Simulation summary

| Crystal | Case | Theory | Remark | H-H distance in the transition state (breaking bond) [Å] | Magnitude of the transition state's imaginary frequency (rigid slab) [cm-1] | Net Bader charge on the adsorbate in the transition state [e] | Zero-point correction to the forward barrier [eV] |
|---|---|---|---|---|---|---|---|
| formation of 2 H* from surface-bound H2 on the (211) facet of Rh with 2.2 Cp rings per nm² already adsorbed | 1.78 nm² of surface per periodic cell | rev-vdW-DF2 | the layer rearranges into a higher form than its reference, and a lower one may exist | 1.20 | 672 | -0.09 | -0.08 |
| H2* dissociation to 2 H* on RuAl(100) (Al-terminated, 5.6 Cl/nm² precoverage) | 1.07 nm² of surface per periodic cell | rev-vdW-DF2 | the search may have missed a lower arrangement of the layer | 1.11 | 1290 | -0.55 | -0.07 |